* hexagonal CaAuAs (P6_3/mmc), (10-11)-oriented surface, outermost layer a half-occupied layer of Ca, subsurface Au: r2SCAN tensile surface stress τ averaged over in-plane directions 0.6 N/m
* Sc3Cu4Si4 (Immm), (121) surface, ending in Cu over Si: r2SCAN tensile surface stress τ averaged over in-plane directions 1.1 N/m
* monoclinic Sc3RuC4 (C2/m), (100)-oriented surface, outermost layer Sc, subsurface 2 C: r2SCAN tensile surface stress τ averaged over in-plane directions 1.6 N/m
* cubic MnCu3 (Pm-3m), (110)-oriented surface, outermost layer a half-occupied layer of Cu, subsurface MnCu: r2SCAN tensile surface stress τ averaged over in-plane directions 1.5 N/m